Simulation summary

An atomically thin sheet of AsP5 in Cm (2 monolayers) was studied in DFT (LDA), where its mean electron effective mass equals 0.17 m_e.

Within DFT-PBEsol, Al4InP3Sb2 in R3m (remark: doubtful) is found to have a mean electron effective mass of 0.37 m_e.

Within rMS-RPBEl, BrCs4F2H in Pmmm (remark: doubtful) is found to have a mean electron effective mass of 0.61 m_e.

Mg6SeSTe4 in Cm was studied in DFT-PBEsol (remark: doubtful: it relaxed to a cell whose proportions differ from the given one's by over 8%), where its mean electron effective mass equals 0.19 m_e.